Computed values

Calculations on the etch step (*O)Si(OH)3 + H2O(g) → *OH + Si(OH)4(g) (H2O breaking the last Si-O back bond; once the site has reacted with 1 H2O) on (0001) face of alpha-quartz SiO$_2$ bearing 9.7 geminal silanols per square nanometer (1.44 nm² surface cell) with HSE06-D3(BJ)//r2SCAN+rVV10 (remark: not checked against measurements; a better way to the gas may need less) yield a desorption energy of the gas-phase product of 1.42 eV.
With RPBE//r2SCAN+rVV10, we obtain for the reaction Si-H* + Ir(acac)3 → Si-Ir(acac)2* + Hacac (ligand exchange on a hydrogen-ended surface) on Si(100)-(2×1) with H-Si-Si-H surface dimers (1.18 nm² surface cell) (remark: not checked against measurements) a desorption energy of the gaseous product of -0.70 eV.